First-principles data

We ran r2SCAN+rVV10 on Ca(HSO4)2·H2O (#15) and found that its magnetization M is 0.0 Bohr magnetons per atom.
When Ga1 Ge1 H1 Sr1 (#156) is calculated with GGA-PBE, the magnetization M is 0.0 Bohr magnetons per atom.